Simulation summary

Q: What does r2SCAN + transition-state theory with a kT/h prefactor give for a Si-centred dangling bond with mixed Si₂Ge back-bonding in HfO2/SiO2/Si0.75Ge0.25(001) strained to Si (0.4 Å into the Si0.75Ge0.25 from interface 1, the upper (001) face of Si0.75Ge0.25 against SiO2, total charge 0, reaction: among the atoms of Si• + HF, a step that breaks Ge-Si, Hf-F and O-H and forms Si-F and Si-H) (remark: one path at one site in one model; a more direct path may be much lower; not checked against measurements)?
A: The log10 of the zero-point-corrected forward rate per second (at 125 °C) is -21.0, the log10 of the zero-point-corrected forward rate per second (at 400 °C) is -6.9, the log10 of the zero-point-corrected reverse rate per second (at 125 °C) is -12.1 and the log10 of the zero-point-corrected reverse rate per second (at 400 °C) is -1.7.

Q: What does rev-vdW-DF2//r2SCAN+rVV10 give for NH2 adsorbed on silicon (100)-(2×1) terminated with one F per dimer atom (coverage 0.85 per nm², reacted: its N on 2 Si, inserted into a surface bond, and in the surface 1 Si-Si bond opened) (remark: not checked against measurements; electrons probably enter the slab's conduction band, so it's sensitive to the cell and method; other products may be lower)?
A: The reactive adsorption energy from the gas (negative if exothermic) is -3.01 eV.

Q: What does PBEsol on rescaled r2SCAN geometries give for F in an interstitial position (F_i) in IrAl in #221 (under 1 bar of F2, if no compound forms) (remark: not checked against measurements; the real crystal is probably full of vacancies, unlike this ideal one)?
A: The log10 of the solubility in F atoms per host atom (100 °C) is -30.8, the log10 of the solubility in F atoms per host atom (400 °C) is -18.7 and the log10 of the solubility in F atoms per host atom (800 °C) is -13.1.

Task: estimate the r2SCAN+rVV10 result for dicobalt hexacarbonyl tert-butylacetylene adsorbed on chlorinated monoclinic HfO2(-111), with 2.3 terminal Cl and 6.9 bridging Cl per nm² (coverage 0.76 per nm², intact).
Answer: deformation energy of the surface 0.00 eV, deformation energy of the adsorbate 0.02 eV, interaction energy of the deformed adsorbate and surface -0.79 eV and nonlocal dispersion term of the adsorption energy -0.64 eV

Q: What does scalar-relativistic MP2 give for an isolated neutral C–Bi atom pair (lowest electronic state found, classical scattering by the repulsive part of the potential, by centre-of-mass energy) (remark: not checked against measurements)?
A: The momentum-transfer cross section (at 100 eV) is 3.12 Å², the momentum-transfer cross section (at 300 eV) is 1.83 Å², the momentum-transfer cross section (at 1000 eV) is 0.901 Å² and the momentum-transfer cross section (at 3000 eV) is 0.415 Å².

Task: estimate the HSE06 on r2SCAN geometries result for a Ga atom (bonded to 4 O; 4.00 Å from the defect) at an O vacancy (charge 0; the missing O was bonded to 2 Ga and 2 Zn; nearest metals Ga at 1.5 Å, Ga at 1.6 Å, Zn at 2.5 Å, Zn at 3.3 Å and Zn at 3.6 Å) in InGaZnO4 in a low-density amorphous state at 5.24 g/cm³ (remark: such values missed their lab check; a learned potential made the glass).
Answer: quadrupole coupling C_Q of ⁷¹Ga 22.4 MHz

Q: What does harmonic transition-state theory on optB88-vdW//rev-vdW-DF2 give for CH3C(CH)OH(a) → CH3C(CH)O(a) + H(a) on RhAl(110)-Al/Rh (remark: the same calculation in rev-vdW-DF2 missed its lab check on barriers)?
A: The log10 of the forward rate constant in s⁻¹ (200 °C) is 11.0, the log10 of the forward rate constant in s⁻¹ (300 °C) is 11.4, the log10 of the forward rate constant in s⁻¹ (400 °C) is 11.7 and the log10 of the backward rate constant in s⁻¹ (300 °C, per site at unit coverages) is 3.7.

Task: estimate the DFT (r2SCAN) result for Si substituting for Ru at the metastable form of the coincidence interface of RuAl(110) with O-terminated α-quartz SiO2(0001) (substituting for Ru 0.6 Å from the interface plane, one solute atom per 1.26 nm², matched at 10:6 surface cells, rotated by 0°, SiO2 strained by 1.1% and -1%) (remark: not checked against measurements; an idealized interface, with no sites tried inside the SiO2; the partner has distorted; the clean interface may be only metastable; may not be fully relaxed; the host has moments that may be an artifact; the interface was relaxed in a higher electronic state).
Answer: segregation energy from a substitutional site in bulk RuAl (negative if bound) -2.07 eV

Q: What does rev-vdW-DF2 give for NH3* → NH2* + H* on Mo(321) already carrying 9.0 × 10¹⁴ C adatoms/cm² (1.11 nm² cell) (remark: not checked against measurements; the surface itself rearranges; the layer rearranges into a higher form than its reference, and a lower one may exist; the search may have missed a lower arrangement of the layer; may include a further rebuilding of the surface)?
A: The reaction energy (each species adsorbed separately) is -0.62 eV.

Task: estimate the ωB97M-V//ωB97X-D3(BJ) result for gas-phase dissociative attachment (e + RhF(NH2) → NH2 + RhF⁻) (remark: not checked against measurements; a ground state's spin is unsure).
Answer: thermochemical threshold energy at 0 K 1.60 eV

Q: What does ωB97X-D3(BJ) give for the transition state of the gas-phase reaction WCl5 + Si(NH2)4 → W(NH2)Cl4 + SiCl(NH2)3 (doublet path; second reactant: a molecular model of an amino group; surface modeled: silicon nitride) (remark: another of the model's groups binds in the highest saddle, which may lie too low)?
A: The magnitude of the imaginary frequency is 118 cm-1, the W-N distance (additional bond between the two reactants) is 2.20 Å, the W-N Mayer bond order (additional bond between the two reactants) is 0.62, the total Hirshfeld charge on the first reactant's atoms is -0.30 e and the net spin population on the first reactant's atoms is 0.97.

Q: What does LAK on r2SCAN geometries give for 7.6×10²⁰ cm⁻³ Te-doped SiC (polytype 3C, F-43m, C-site dopant fraction 1.56%) (periodic array of neutral dopants, at the undoped r2SCAN lattice, no spin-orbit coupling) (remark: not checked against measurements)?
A: The dopant scattering potential for electrons (rms matrix element times cell volume, between states 1.44 Å⁻¹ apart and 0.00 eV from the band edge) is 260 eV Å³.

Task: estimate the transition-state theory on optB88-vdW//r2SCAN+rVV10 result for the reaction O-H* + MoO2Cl2 → O-MoO2Cl* + HCl at a full inhibitor layer of 1,2,4-triazole (bound by triazole + OH* → C2H2N3* + H2O; 3.4 per nm²), less one molecule per cell, on amorphous SiO2 with 4.1 OH/nm² (1.45 nm² cell, gas at 10 Pa) (remark: not checked against measurements; one patch of a glass that a learned potential made; the slab has a lower form; with estimated vibrations).
Answer: log10 of the net rate per site in s⁻¹, ignoring competing reactions (250 °C) 1.7, log10 of the net rate per site in s⁻¹, ignoring competing reactions (400 °C) 1.3 and log10 of the net rate per site in s⁻¹, ignoring competing reactions (550 °C) 1.0

Q: What does r2SCAN ΔSCF on r2SCAN+rVV10 geometries give for an F atom (in F2N; bonded to N, and to Ti of the surface) of reacted NF3 (split into F2N (on Ti) and F (on Ti)) on TiN(111), with a full layer of O in the places of the next N, and H on one O in three (coverage 1.08 per nm²) (remark: not checked against measurements; an idealized termination; other products may be lower)?
A: The core-level F 1s binding-energy shift (relative to F bonded to N in gaseous NF3, after adding the adsorbate-free surface's work function) is -5.62 eV, the initial-state part of the F 1s shift (relative to F bonded to N in gaseous NF3, after adding the adsorbate-free surface's work function) is -1.68 eV and the final-state (screening) part of the F 1s shift (relative to F bonded to N in gaseous NF3, after adding the adsorbate-free surface's work function) is -3.94 eV.

Q: What does DFT (r2SCAN) give for the SnS-type GeSe monolayer (at +4% strain along the armchair axis with the other axis held, in a form with the polar displacement turned along the zigzag axis, on the polar form's lattice) (remark: not checked against measurements)?
A: The energy relative to the polar form is 923.72 meV per 4-atom cell.

Q: What does DFT (r2SCAN) give for a Zn atom (bonded to 5 O; 2.98 Å from the defect) at an O vacancy holding two H (charge 0; as two H on metals; the missing O was bonded to 2 Ga and 2 Zn; nearest metals Ga at 1.9 Å, Zn at 2.3 Å, Zn at 2.7 Å, Zn at 3.0 Å and Ga at 3.0 Å) in amorphous gallium zinc oxide with an atomic Ga:Zn ratio of 1:1 (remark: such values missed their lab check; a learned potential made the glass)?
A: The quadrupole coupling C_Q of ⁶⁷Zn is -15.5 MHz and the field-gradient asymmetry η is 0.84.